Q: What does SevenNet-l3i5 (machine-learned potential) give for As₂NiPdY₂ in Pmc2₁?
A: The bulk modulus is 99 GPa.

Task: estimate the PBEsol result for IrSiTe(0 1 0) in P2₁/c (slab thickness = 9.4 Å).
Answer: electron affinity 4.86 eV

Q: What does r2SCAN+rVV10 give for 4H-SiC in P63mc?
A: The calculated widest gap near the Fermi level is 2.573 eV and the calculated gap between filled and empty levels is 2.573 eV.
In the lab, it shows a band gap of 3.1 eV (4H, 298 K).

Q: What does r²SCAN give for a neutral Ca vacancy in CaPdNiAl5 in Imm2 (32-atom cell)?
A: The mean outward shift of the defect site's first shell of neighbours is -0.009 Å and the largest shift of a host atom is 0.063 Å.